Calculated properties

[DFT (r2SCAN)] GaRh3Y4 in Pmm2: interband contribution to ε2 at 0.5 eV = 83, interband contribution to ε2 at 0.75 eV = 51, interband contribution to ε2 at 1 eV = 40, interband contribution to ε2 at 1.25 eV = 38, interband contribution to ε2 at 1.5 eV = 30, interband contribution to ε2 at 2 eV = 18
[DFT (r2SCAN)] SnZn2S4 in I-42m: in-plane electron effective mass m*ab = 0.29 m_0, electron effective mass along the c axis = 0.35 m_0
[DFT (r2SCAN)] YSc6Zr in P-6m2: local magnetic moment on Y = 0.27 μB, local magnetic moment on Zr = 0.59 μB
[r²SCAN+U] Mn2LaSr2O7 in I4/mmm: magnitude of the La quadrupole coupling constant = 0.329 MHz, max. NQR freq. (La) = 0.071 MHz, manganese electric field gradient (Vzz) = 1.91 ×10²¹ V/m², EFG asymmetry (Mn) = 0.00, magnitude of the Mn quadrupole coupling constant = 15.2 MHz, max. NQR freq. (Mn) = 4.57 MHz
[r²SCAN+rVV10] RbZrCl5 in C2/c: rubidium electric field gradient (Vzz) = -2.11 ×10²¹ V/m², EFG asymmetry (Rb) = 0.34, magnitude of the Rb quadrupole coupling constant = 6.81 MHz, max. NQR freq. (Rb) = 3.47 MHz, zirconium electric field gradient (Vzz) = 17.1 ×10²¹ V/m², EFG asymmetry (Zr) = 0.24
[r²SCAN+rVV10] 1T-tantalum carbosulfide: position of the reflectivity dip = 620 nm, reflectance at the local minimum of the reflection spectrum = 22 %
[r²SCAN shifted to the HSE06 gap] RaCa6O(PO4)4 in R-3m: n(0) = 1.69, ε∞ = 2.85, refractive index at a wavelength of 589 nm = 1.70, static electronic birefringence = 0.003, optical anisotropy Δn (589 nm) = 0.003, Abbe number (νd) = 68
[DFT (r2SCAN)] VFeNiGa in I-4m2: maximum spin moment within an atomic sphere = 2.10 μB
[DFT (r2SCAN)] Pd8NiCa3 in R-3m: elastic stiffness C11 = 185 GPa, elastic stiffness C12 = 83.5 GPa, elastic stiffness C13 = 71.0 GPa, elastic stiffness C33 = 203 GPa, elastic stiffness C44 = 37.4 GPa, elastic stiffness C14 = 6.7 GPa
[DFT (r2SCAN)] AuTiZr2C in P4/mmm: K0 = 165 GPa
[r²SCAN+U] CrCaKO4 in P21/m: potassium electric field gradient (Vzz) = -1.36 ×10²¹ V/m², EFG asymmetry (K) = 0.17, magnitude of the K quadrupole coupling constant = 1.99 MHz, max. NQR freq. (K) = 0.999 MHz, calcium electric field gradient (Vzz) = 1.95 ×10²¹ V/m², EFG asymmetry (Ca) = 0.58
[DFT (r2SCAN)] BaCu2Sn2 in P4/nmm: atomic volume = 23.5 Å^3/atom
[r²SCAN+U] Mn6O7F5 in P1: conduction-band effective mass = 2.40 m_0
[r²SCAN+rVV10] (N2H6)(C2O2N8) in P-1: conduction-band effective mass = 3.80 m_0
[DFT (r2SCAN)] B2 nitinol in Pm-3m: mean Bader basin volume V_Bader of Ti = 10.1 Å³, mean Bader basin volume V_Bader of Ni = 16.6 Å³
[DFT (r2SCAN)] Nb3TeS in P21/m: mean Bader basin volume V_Bader of Nb = 16.4 Å³, mean Bader basin volume V_Bader of Te = 31.3 Å³, mean Bader basin volume V_Bader of S = 20.8 Å³